pristine m-HfO2(001), ordered monolayer of the sulfonic acid C12H26O3S (R-SO3H → RSO3* + H*, R = dodecyl, H* on a surface anion), packing density 2.53 molecules/nm², 2 per supercell
functional: rev-vdW-DF2
remark: this kind of calculation missed its lab check; includes a rearrangement of the surface
film thickness from the topmost atom of the uncoated substrate to the topmost atom of the monolayer, ignoring hydrogen: 9.3 Å

Al2O3(0001) (α phase, clean surface), ordered monolayer of the thiol C11H25NS (R-SH → RS* + H*, R = 11-aminoundecyl, H* on a surface anion), packing density 5.11 molecules/nm², 1 per supercell
functional: rev-vdW-DF2
remark: this kind of calculation missed its lab check
film thickness from the topmost atom of the uncoated substrate to the topmost atom of the monolayer, ignoring hydrogen: 15.6 Å

clean Cu2O(111) surface, ordered monolayer of the sulfonic acid C18H38O3S (R-SO3H → RSO3* + H*, R = octadecyl, H* on a surface anion), packing density 3.23 molecules/nm², 1 per supercell
functional: rev-vdW-DF2
remark: this kind of calculation missed its lab check; a non-stoichiometric surface may be more stable; includes a rearrangement of the surface
film thickness from the topmost atom of the uncoated substrate to the topmost atom of the monolayer, ignoring hydrogen: 16.2 Å

clean W(110) single-crystal surface, ordered monolayer of the alkyne C8H6 (R-C≡CH → RCC* + ½ H2, R = phenyl), packing density 3.54 molecules/nm², 1 per supercell
functional: rev-vdW-DF2
remark: this kind of calculation missed its lab check
film thickness from the topmost atom of the uncoated substrate to the topmost atom of the monolayer, ignoring hydrogen: 5.3 Å

clean Cu(111) single-crystal surface, ordered monolayer of the phosphonic acid C11H23O3P (R-PO(OH)2 → RPO3H* + ½ H2, R = undec-10-enyl), packing density 4.55 molecules/nm², 1 per supercell
functional: rev-vdW-DF2
remark: this kind of calculation missed its lab check
film thickness from the topmost atom of the uncoated substrate to the topmost atom of the monolayer, ignoring hydrogen: 14.3 Å

clean Co(0001) single-crystal surface, ordered monolayer of the alkyne C10H18 (R-C≡CH → RCC* + ½ H2, R = octyl), packing density 4.76 molecules/nm², 1 per supercell
functional: rev-vdW-DF2
remark: this kind of calculation missed its lab check
film thickness from the topmost atom of the uncoated substrate to the topmost atom of the monolayer, ignoring hydrogen: 9.8 Å

bare anatase TiO2(101) slab, ordered monolayer of the sulfonic acid C4H10O3S (R-SO3H → RSO3* + H*, R = butyl, H* on a surface anion), packing density 3.45 molecules/nm², 2 per supercell
functional: rev-vdW-DF2
remark: this kind of calculation missed its lab check
film thickness from the topmost atom of the uncoated substrate to the topmost atom of the monolayer, ignoring hydrogen: 5.9 Å

clean Ag(111) single-crystal surface, ordered monolayer of the thiol C6H5F9S (R-SH → RS* + ½ H2, R = 1H,1H,2H,2H-perfluorohexyl), packing density 2.32 molecules/nm², 1 per supercell
functional: rev-vdW-DF2
remark: this kind of calculation missed its lab check; without the metal adatoms that real thiolates bind
film thickness from the topmost atom of the uncoated substrate to the topmost atom of the monolayer, ignoring hydrogen: 7.1 Å

bare Mo(110), ordered monolayer of the thiol C2H6S (R-SH → RS* + ½ H2, R = ethyl), 4.77 molecules per nm², 1 per cell
functional: rev-vdW-DF2
remark: this kind of calculation missed its lab check
film thickness from the topmost atom of the uncoated substrate to the topmost atom of the monolayer, ignoring hydrogen: 3.9 Å

bare monoclinic ZrO2(-111), ordered monolayer of the alcohol C18H38O (R-OH → RO* + H*, R = octadecyl, H* on a surface anion), 2.25 molecules per nm², 1 per cell
functional: rev-vdW-DF2
remark: this kind of calculation missed its lab check
film thickness from the topmost atom of the uncoated substrate to the topmost atom of the monolayer, ignoring hydrogen: 10.3 Å

bare monoclinic WO3(001), ordered monolayer of the amine C8H19N (R-NH2 → RNH2*, R = octyl), 1.84 molecules per nm², 1 per cell
functional: rev-vdW-DF2
remark: this kind of calculation missed its lab check
film thickness from the topmost atom of the uncoated substrate to the topmost atom of the monolayer, ignoring hydrogen: 3.4 Å

clean TiN(100) surface, ordered monolayer of the phosphonic acid C18H39O3P (R-PO(OH)2 → RPO3* + H2, R = octadecyl), packing density 4.48 molecules/nm², 2 per supercell
functional: rev-vdW-DF2
remark: this kind of calculation missed its lab check; includes a rearrangement of the surface
film thickness from the topmost atom of the uncoated substrate to the topmost atom of the monolayer, ignoring hydrogen: 21.3 Å

hydroxylated (0001) surface of α-quartz SiO2 (geminal silanols, 9.7 OH/nm²), ordered monolayer of the silanetriol C12H12O3Si (O-H* + R-Si(OH)3 → O-Si(OH)2R* + H2O, R = biphenyl-4-yl), packing density 3.25 molecules/nm², 2 per supercell
functional: rev-vdW-DF2
remark: this kind of calculation missed its lab check; the silanes aren't cross-linked
film thickness from the topmost atom of the uncoated substrate to the topmost atom of the monolayer, ignoring hydrogen: 8.5 Å